First-principles data

With DFT (PBE), we obtain for the (110) surface of CsCl-type CsAu (space group Pm-3m) (9.3 Å film) an ionisation energy of 3.89 eV. Experiment gives CsAu (Pm-3m) an ionisation energy of 4 eV (photoemission threshold).
With DFT (r2SCAN), we obtain for ordered Sn0.5Ge2.5N4 (space group #6) an avg. distance from Ge to its 4 NNs of 1.852 Å.